Computed values

With DFT-HSE06, we obtain for BaHF (barium hydride fluoride) [Pnma] a calculated minimum direct band gap of 5.18 eV.
Calculations on LiBa2I5 [I4/mcm] with DFT-HSE06 yield a calculated minimum direct band gap of 4.04 eV.